Calculated properties

formula  symmetry  case  theory  result
Sr6Ge5N2  Pmmn  (021) surface  r2SCAN+rVV10  work function 2.93 eV
Ge2SiAs  R-3m  -  r2SCAN+rVV10  formation energy 0.00 eV/atom